LAK on r²SCAN geometries gives an O atom (neighbours Ga at 1.79 Å (which has 4 O), In at 2.09 Å (5 O), In at 2.14 Å (4 O); 2.48 Å from the defect) at interstitial H (charge -1; as H on metal; nearest metals In at 1.9 Å, In at 2.1 Å, Ga at 2.8 Å, In at 3.0 Å and Ga at 3.0 Å) in amorphous multicomponent oxide with In, Ga and Zn cations in a mole ratio of 1:4:1 (remark: such values missed their lab check; a learned potential made the glass; usually not the lowest form at this charge) a ¹⁷O quadrupolar coupling constant C_Q of 4.86 MHz and an electric field gradient asymmetry parameter of 0.46.

rev-vdW-DF2 predicts that an ordered monolayer of the carboxylic acid C7HF5O2 (R-COOH → RCOO* + H*, R = pentafluorophenyl, H* on a surface anion) on bare wurtzite ZnO(10-10) (2.98 molecules per nm², 1 per cell) (remark: this kind of calculation missed its lab check; such tilts were far too large) has a θ_tilt of the chains (vs surface normal) of 43 °.

HSE06 predicts that interstitial oxygen near the interfaces of a Hf0.5Zr0.5O2/SiO2 bilayer dielectric on Si(001) (1.5 Å into the amorphous SiO2 from interface 3, the second interface of SiO2 with Hf0.5Zr0.5O2, bonded to 1 O + 1 Si at charge 0, bonded to 2 Si at charge -2) (remark: one site in one model; one charge is only metastable; not converged with the cell's size; this method missed its lab check; includes rebonding) has a mass-weighted distortion ΔQ (0/-2) of 14.2 amu^½ Å.

r2SCAN predicts that an O atom (bonded to 3 In; 3.16 Å from the defect) at an O vacancy holding one H (charge +1; as H on metal; the missing O was bonded to 2 In and 2 Zn; nearest metals Zn at 2.0 Å, In at 2.1 Å, In at 2.1 Å, Ga at 3.7 Å and Ga at 3.7 Å) in amorphous multicomponent oxide with In, Ga and Zn cations in a mole ratio of 5:1:6 (remark: not checked against measurements; a learned potential made the glass; includes a lasting rearrangement of the glass; without the cell's charged background, about 0.2 eV higher per unit of positive charge; with the core hole its sign may differ) has an O 1s BE shift (initial state only) vs. mean O BE of the defect-free film of -0.66 eV and an O 1s binding energy shift in the initial-state approximation, relative to the same atom without the defect of -0.14 eV.